{"compound": "BaPt2B2C", "space_group": "#139", "method": "r2SCAN meta-GGA", "magnetic moment [Bohr magnetons per atom]": 0.00}
{"compound": "Ag3Mo2O8", "space_group": "#2", "method": "r2SCAN meta-GGA", "magnetic moment [Bohr magnetons per atom]": 0.00}
{"compound": "SrHF", "space_group": "#129", "method": "r2SCAN meta-GGA", "magnetic moment [Bohr magnetons per atom]": 0.00}
{"compound": "CsLiWO4", "space_group": "#216", "method": "r2SCAN meta-GGA", "magnetic moment [Bohr magnetons per atom]": 0.00}